Calculated properties

Nb/N co-doped SrHfO3 perovskite (1 Nb replacing Hf and 1 N replacing O per 8 f.u.), stress-free P1 cell, most stable ordering found, pseudocubic frame with a ≤ b ≤ c by PBEsol on r²SCAN+rVV10 geometries (remark: not checked against measurements) -> mean Born effective charge of Sr along a 2.48 e, mean Born effective charge of Sr along b 2.53 e, mean Born effective charge of Sr along c 2.52 e, mean Born effective charge of Hf along a 5.83 e, mean Born effective charge of Hf along b 5.81 e, mean Born effective charge of Hf along c 5.87 e
initially bare Ge(100), with buckled dimers (p(2×2)), after adsorbing 4.7 H per nm², removal of one surface atom as GeH4(g), 1.28 nm² cell by rev-vdW-DF2//r²SCAN+rVV10 (remark: not checked against measurements; an upper bound) -> removal energy (at the easiest site found, with any ligands taken from the surface) 3.38 eV
the gas-phase reaction Te(NiPr2)2 → Te(NiPr2) + NiPr2 by PBE0-D3(BJ) -> Te-N distance to the leaving ligand in the reactant 1.999 Å, total Wiberg-Mayer bond order to the leaving ligand 0.88, relaxed force constant of the bond that breaks 257 N/m, Bader charge on the leaving ligand in the reactant -0.47 e, electronic dissociation energy to unrelaxed fragments 185 kJ/mol
La interstitial in hydrogenated amorphous silicon nitride (a-SiN:H, 20 at.% H), charge state +3, EF at midgap, averaged over the lowest-energy site of each cell by r2SCAN (remark: not checked against measurements; the glass is a bond-switching model; the guest binds to a flaw of the glass in some cells) -> solution energy (against bulk La) -0.37 eV, solution energy (against a free La atom) -4.30 eV
bare RuAl(110) surface, N atom (bonded to H and 2 C, and to Ru of the surface) of intact adsorbed HNMe2, 1.00 nm⁻² coverage by r²SCAN ΔSCF on r²SCAN+rVV10 geometries (remark: its lab check passed, but had no case like this) -> core-level N 1s binding energy (from the Fermi level, calibrated to one measured line) 400.05 eV
AlN in the flat-layer P6_3/mmc-type hexagonal structure (planarity imposed), 8.33% of cation sites occupied by Gd, stress-free, Al44Gd4N48 SQS supercell, one configuration by r2SCAN (remark: not checked against measurements) -> lattice constant a 3.356 Å, lattice constant c 4.275 Å
transition state of the gas-phase ligand exchange Pt(MeCp)(CH3)3 + AlCl3 → Pt(MeCp)(CH3)2Cl + Al(CH3)Cl2, reaction path with 2S+1 = 1 by ωB97X-D3(BJ) -> Al-C distance (forming bond) 1.98 Å, Al-C Mayer bond order (forming bond) 0.93
gaseous CH2CHCHCO by PBE0-D3(BJ) -> dipole moment 0.89 D, HOMO energy -6.34 eV, computed HOMO-LUMO gap 5.17 eV, zero-point energy 174.8 kJ/mol, standard entropy at 298 K 301 J/(mol K)
polar o-ZrO2 with 6.25% of the cations replaced by Al and 1.56% of the O sites left vacant as compensation, (111) film, 0% biaxial strain, Zr30Al2O63 SQS cell, single domain, axis 1 = long axis, axis 3 ∥ P (fluorite reference) by r²SCAN+rVV10 (remark: not checked against measurements; functionals disagree widely) -> piezoelectric constant d33,f of a clamped film (along its normal) -3.59 pm/V
Cu at the Σ5 (310)[001] symmetric tilt grain boundary in fcc Rh, dopant on Rh site, 4.38 dopant atoms/nm² by PBEsol + Landauer transport (remark: the same calculation in r2SCAN missed its lab check on pure metals' clean boundaries; may not be converged) -> specific resistance added to the clean boundary's 0.055 fΩ m², specific resistance 0.599 fΩ m², mean electron reflection probability 58.5 %, Landauer conductance per area 0.9766 ×10¹⁵ S/m²
a-Al2O3 slab with 7.2 surface OH per nm², reaction RuCpEt(CO)2 → Ru(C5H5)Et(CO)* + CO (RuCpEt(CO)2 = dicarbonyl(cyclopentadienyl)(ethyl)ruthenium), 1.11 nm² supercell by optB88-vdW//r²SCAN+rVV10 (remark: r2SCAN+rVV10 missed its lab check on barriers; includes a surface proton's move; one patch of a glass that a learned potential made; the slab has a lower form) -> activation barrier (from the adsorbed state) 2.01 eV
bare W(110) versus amorphous SiO2 with 4.1 OH per nm², initial uptake of tetraisopropoxohafnium after the inhibitor bis(dimethylamino)dimethylsilane (100 Pa; a full layer wherever it stays), precursor at 10 Pa by transition-state theory on r²SCAN+rVV10 (no better than guessing on published processes) (remark: this method missed its lab check on sticking probabilities; first steps on ideal surfaces, not a film's selectivity; one patch of a glass that a learned potential made; the slab has a lower form; this approach missed its lab check on selectivity; uptake on SiO2 may be too high; uptake on W(110) may be too high) -> log10 of the uptake rate on W(110) over that on SiO2 (150 °C) -7.4, log10 of the uptake rate on W(110) over that on SiO2 (250 °C) -6.3, log10 of the uptake rate on W(110) over that on SiO2 (350 °C) -5.5
InGaZnO4 in the amorphous phase, O atom (bonded to 3 In and 1 Ga; 3.81 Å from the defect) at interstitial H (charge -1; as H on metal; nearest metals Zn at 1.7 Å, In at 1.9 Å, Zn at 2.4 Å, In at 3.1 Å and Ga at 3.5 Å) by LAK on r²SCAN geometries (remark: such values missed their lab check; a learned potential made the glass; usually not the lowest form at this charge) -> quadrupole coupling C_Q of ¹⁷O 2.15 MHz
bare Mo(110), reaction C4H10O3P* → C4H10O2P* + O* at a full inhibitor layer of butylphosphonic acid (bound by BuPO3H2 → PC4H10O3* + ½ H2; 5.9 per nm²), 1.54 nm² cell by transition-state theory on r²SCAN+rVV10 (remark: this method missed its lab check on layers' densities and losses; a structure isn't fully relaxed; other bonds change too; the products may lie far above their lowest places) -> log10 of the reverse rate constant in s⁻¹ (250 °C) -2.2
N-decorated interface (11.3 N/nm²) between two (110)-oriented C11b MoSi2 crystals, stacking from bottom to top, close-packed rows parallel by RPBE (remark: the same calculation in r2SCAN missed its lab check; an idealized interface; the parted faces rebuild; a lower structure may exist) -> work of separation (at the weakest cut) 1.50 J/m²
monoclinic ZrO2 (P21/c), Al on Zr's site, charge +1, spin 1, about C1 symmetry, nucleus: O with 1 Al at 2.10 Å and 2 Zr at 2.28 to 2.41 Å, with the most spin by DD-PBE0 on HSE06 geometries (remark: a lower, rearranged state exists) -> isotropic ¹⁷O hyperfine coupling a -24.6 MHz, axial ¹⁷O hyperfine coupling b (A∥ = a + 2b) -62.3 MHz, quadrupole coupling eQVzz/h of ¹⁷O -13.9 MHz, net spin on the atom (in its Voronoi cell) 0.900 electrons
F-43m SiGe host with gallium incorporated at 0.926% of the germanium lattice positions (2.2×10²⁰ cm⁻³), ordered alloy, neutral dopants in a periodic supercell, undoped r2SCAN lattice parameters, without SOC by LAK on r²SCAN geometries (remark: not checked against measurements) -> Fermi level below the valence band edge (undoped host with as many holes in rigid bands) 0.134 eV, density of states at the Fermi level (undoped host with as many holes in rigid bands) 2.5e+21 per eV per cm³
reaction Ni(dmap)* → Ni(CH3N(CH3)CH2C(CH3)O)* + H* on Ni/Si-terminated NiSi(010) (axes b < a < c), dmap: 1-dimethylamino-2-propoxide by optB88-vdW//rev-vdW-DF2 (remark: this method puts whole depositions too far uphill) -> reaction energy (each species adsorbed separately) 0.18 eV
an adlayer of CHC on N-terminated ε-TaN(10-11), 1.12 nm² cell by optB88-vdW//rev-vdW-DF2 (remark: not checked against measurements; the surface itself rearranges; at best metastable in rev-vdW-DF2; lies above a mixture of thinner and denser layers in rev-vdW-DF2) -> mean formation energy per adsorbate (8.0 per nm², against CH4(g) and H2(g)) 3.23 eV
copper (Cu) (#225), cleavage along a (100) plane doped with Sn at Cu sites, tin sheet concentration 3.92/nm², equivalent to 1 in every 4 primitive planar cells, neutral supercell, to be split at an interlayer distance of 1.79 Å, Sn in the still intact crystal by r2SCAN -> Bader charge of Sn 0.37 e, shortest Sn-Cu distance 2.527 Å, expansion normal to the sheet 0.39 Å
the gas-phase dissociation BCl(OH2)⁻ → B(OH2)⁻ (as loosely held pieces) + Cl by ωB97M-V//ωB97X-D3(BJ) (remark: not checked against measurements; the ion is at best metastable) -> dissociation energy at 0 K -0.25 eV
process Si2H5Cl(g) + e⁻ → SiH2ClSiH2⁺(g, rearranged) + H(g) + 2e⁻, parent molecule: chlorodisilane by CCSD(T)//ωB97X-D3(BJ) (remark: not checked against measurements) -> thermochemical threshold energy at 0 K 11.03 eV
isolated neutral Se–Ir diatomic system, lowest electronic state found, relative to the separated-atom limit by scalar-relativistic LDA (remark: not checked against measurements; lacks spin-orbit coupling, which matters here) -> interaction energy (1.1 Å apart) 123.9 eV, interaction energy (1.2 Å apart) 74.68 eV, interaction energy (1.3 Å apart) 43.96 eV, interaction energy (1.4 Å apart) 24.59 eV, interaction energy (1.5 Å apart) 12.34 eV, interaction energy (1.6 Å apart) 4.631 eV
ruthenium monosilicide (RuSi) (#221), native Si interstitial (Si(i)), lowest-energy non-dumbbell interstitial found, in an open site by r²SCAN + dilute-defect thermodynamics with r²SCAN vibrations (remark: not checked against measurements) -> log10 of the equilibrium concentration per lattice site at 400 °C (stoichiometric crystal) -42.7, log10 of the equilibrium concentration per lattice site at 400 °C (0.2 at.% excess Ru) -43.1, log10 of the equilibrium concentration per lattice site at 400 °C (0.2 at.% excess Si) -42.2